First-principles data

Crystal & System & Functional & Remark & Electrostatic potential step (vacuum above minus below) [V] \\
\hline
monolayer HfS2 on a polar monolayer of CuInP2Se6 & √3×√3 on 1×1 cells, rotated by 30°, the polar layer strained to fit, the polar layer's dipole towards HfS2, which lies on its side with the Cu & HSE06-D3(BJ) on r2SCAN+rVV10 geometries & not checked against measurements & 0.311 \\
single PtSe2 sheet placed on a single polar sheet of CuGaP2Se6 & √3×√3 on 1×1 cells, rotated by 30°, the polar layer strained to fit, the polar layer's dipole away from PtSe2, which lies on its side without the Cu & optB86b-vdW & not checked against measurements & -0.451 \\
monolayer ZrSe2 on a polar monolayer of α-In2Se3-type In2S3 & 1×1 on 1×1 cells, the polar layer strained to fit, the polar layer's dipole towards ZrSe2, which lies on its fourfold side & r2SCAN+rVV10 & not checked against measurements & 1.649 \\
single HfS2 sheet placed on a single polar sheet of CuBiP2S6 & √3×√3 on 1×1 cells, rotated by 30°, the polar layer strained to fit, the polar layer's dipole away from HfS2, which lies on its side without the Cu & HSE06-D3(BJ) on r2SCAN+rVV10 geometries & not checked against measurements & -0.303 \\